Simulation summary

baddeleyite (zirconia), Ge on the Zr site (Ge_Zr), charge +1, spin 1/2, about C1 symmetry, nucleus: O with 3 Zr at 2.14 to 2.21 Å, with the most spin
functional: r²SCAN on HSE06 geometries
remark: in a test radical the isotropic part was over 25% off the all-electron value
isotropic hyperfine parameter a for ¹⁷O: -86.5 MHz
anisotropic part b of the ¹⁷O hyperfine interaction (A∥ = a_iso + 2b): -106 MHz

low quartz (silica), complex formed by Ge on the Si site and B on the Si site (Ge_Si–B_Si), charge +1, spin 1, about C1 symmetry, nucleus: O with 1 B at 1.45 Å and 1 Si at 1.68 Å, 2.36 Å from the atom with the most spin
functional: DD-PBE0 on HSE06 geometries
remark: HSE06, which gave the structure, may spread the hole too far
isotropic hyperfine parameter a for ¹⁷O: -26.5 MHz
anisotropic part b of the ¹⁷O hyperfine interaction (A∥ = a_iso + 2b): -46.5 MHz
oxygen-17 quadrupole coupling constant (QCC): 9.60 MHz
Voronoi spin population of the atom: 0.566 electrons

baddeleyite-type hafnium oxide, W interstitial (W_i), charge -3, spin 1/2, about C1 symmetry, nucleus: O with 4 Hf at 2.18 to 2.29 Å and 1 W at 2.23 Å, 2.23 Å from the atom with the most spin
functional: hybrid DFT (HSE06)
remark: this charge is never the stable one
isotropic hyperfine parameter a for ¹⁷O: -41.5 MHz
anisotropic part b of the ¹⁷O hyperfine interaction (A∥ = a_iso + 2b): -3.53 MHz
oxygen-17 quadrupole coupling constant (QCC): -1.91 MHz
η: 0.26
Voronoi spin population of the atom: 0.024 electrons
atomic s spin population ρ_s (PAW sphere): 0.004 electrons

IGZO in P2/m, no. 10, complex formed by a missing O atom and N on the O site (v_O–N_O), Ga and Zn ordered in rows, charge 0, spin 1/2, on the O site with 2 Ga and 2 Zn at a mean 1.99 Å and the O site with 2 Ga and 2 Zn at a mean 2.03 Å, about C1 symmetry, nucleus: O with 2 Ga at 1.88 to 2.07 Å and 2 Zn at 2.02 to 2.04 Å, 2.07 Å from the atom with the most spin
functional: hybrid DFT (HSE06)
remark: this charge is never the stable one
isotropic hyperfine parameter a for ¹⁷O: -61.1 MHz
anisotropic part b of the ¹⁷O hyperfine interaction (A∥ = a_iso + 2b): -9.19 MHz
oxygen-17 quadrupole coupling constant (QCC): 1.87 MHz
η: 0.86
Voronoi spin population of the atom: 0.064 electrons
atomic s spin population ρ_s (PAW sphere): 0.007 electrons

cubic indium oxide, Li on the In site (Li_In), charge -1, spin 1/2, on the In site with 6 O at a mean 2.19 Å, about C1 symmetry, nucleus: O with 1 Li at 2.09 Å and 3 In at 2.15 to 2.18 Å, 2.92 Å from the atom with the most spin
functional: hybrid DFT (HSE06)
remark: this charge is never the stable one
isotropic hyperfine parameter a for ¹⁷O: -5.49 MHz
anisotropic part b of the ¹⁷O hyperfine interaction (A∥ = a_iso + 2b): -6.45 MHz
oxygen-17 quadrupole coupling constant (QCC): 2.65 MHz
η: 0.22
Voronoi spin population of the atom: 0.035 electrons
atomic s spin population ρ_s (PAW sphere): 0.001 electrons

corundum (alumina), complex formed by the H interstitial and C on the O site (H_i–C_O), charge 0, spin 1/2, about C1 symmetry, nucleus: O with 4 Al at 1.86 to 1.99 Å, 2.72 Å from the atom with the most spin
functional: PBEsol on HSE06 geometries
isotropic hyperfine parameter a for ¹⁷O: -10.7 MHz
anisotropic part b of the ¹⁷O hyperfine interaction (A∥ = a_iso + 2b): -7.01 MHz
oxygen-17 quadrupole coupling constant (QCC): 2.21 MHz
Voronoi spin population of the atom: 0.043 electrons

ZrSiO4 in I41/amd, vacancy of Si, charge -3, spin 1/2, about Cs symmetry, nucleus: O with 2 Zr at 2.06 to 2.15 Å and 1 O at 2.23 Å, with the most spin
functional: PBEsol on HSE06 geometries
remark: this charge is never the stable one
isotropic hyperfine parameter a for ¹⁷O: -43.1 MHz
anisotropic part b of the ¹⁷O hyperfine interaction (A∥ = a_iso + 2b): -111 MHz
oxygen-17 quadrupole coupling constant (QCC): -11.9 MHz
Voronoi spin population of the atom: 0.750 electrons

alpha-quartz germanium dioxide in P3121, no. 152, B on the Ge site (B_Ge), charge +1, spin 1, about C1 symmetry, nucleus: O with 2 Ge at 1.73 to 1.75 Å, 4.74 Å from the atom with the most spin
functional: DD-PBE0 on HSE06 geometries
remark: a lower, rearranged state exists
isotropic hyperfine parameter a for ¹⁷O: 0.39 MHz
anisotropic part b of the ¹⁷O hyperfine interaction (A∥ = a_iso + 2b): -2.73 MHz
oxygen-17 quadrupole coupling constant (QCC): -8.18 MHz
Voronoi spin population of the atom: 0.028 electrons

HZO in Pc, no. 7, missing Zr atom (v_Zr), polar orthorhombic phase, Hf and Zr in alternate (001) planes, charge -3, spin 1/2, about C1 symmetry, nucleus: O with 2 Hf at 2.16 to 2.28 Å, 2 Zr at 2.17 to 2.28 Å and 1 O at 2.20 Å, 2.2 Å from the atom with the most spin
functional: hybrid DFT (HSE06)
remark: this charge is never the stable one
isotropic hyperfine parameter a for ¹⁷O: -53.1 MHz
anisotropic part b of the ¹⁷O hyperfine interaction (A∥ = a_iso + 2b): -28.9 MHz
oxygen-17 quadrupole coupling constant (QCC): -2.33 MHz
η: 0.56
Voronoi spin population of the atom: 0.169 electrons
atomic s spin population ρ_s (PAW sphere): 0.007 electrons

anatase titanium dioxide in I41/amd, no. 141, Cu on the Ti site (Cu_Ti), charge -2, spin 1/2, about C2v symmetry, nucleus: O with 2 Ti at 1.85 to 1.92 Å and 1 Cu at 1.98 Å, 1.98 Å from the atom with the most spin, mean of 2 alike
functional: PBEsol on HSE06 geometries
isotropic hyperfine parameter a for ¹⁷O: -38.4 MHz
anisotropic part b of the ¹⁷O hyperfine interaction (A∥ = a_iso + 2b): -9.81 MHz
oxygen-17 quadrupole coupling constant (QCC): -2.32 MHz
Voronoi spin population of the atom: 0.061 electrons

magnesium oxide in Fm-3m, no. 225, complex formed by the H interstitial and a missing Mg atom (H_i–v_Mg), charge +1, spin 1, about Cs symmetry, nucleus: O with 5 Mg at 2.12 to 2.24 Å, with the most spin
functional: PBEsol on HSE06 geometries
remark: HSE06, which gave the structure, may spread the hole too far
isotropic hyperfine parameter a for ¹⁷O: -11.0 MHz
anisotropic part b of the ¹⁷O hyperfine interaction (A∥ = a_iso + 2b): -31.6 MHz
oxygen-17 quadrupole coupling constant (QCC): -7.32 MHz
Voronoi spin population of the atom: 0.482 electrons

rutile SnO2 in P42/mnm, N on O's site, charge +1, spin 1, about Cs symmetry, nucleus: O with 3 Sn at 2.07 to 2.08 Å, 2.73 Å from the atom with the most spin, mean of 2 alike
functional: DD-PBE0 on HSE06 geometries
remark: this charge is never the stable one
isotropic hyperfine parameter a for ¹⁷O: -4.85 MHz
anisotropic part b of the ¹⁷O hyperfine interaction (A∥ = a_iso + 2b): -5.74 MHz
oxygen-17 quadrupole coupling constant (QCC): 5.82 MHz
Voronoi spin population of the atom: 0.060 electrons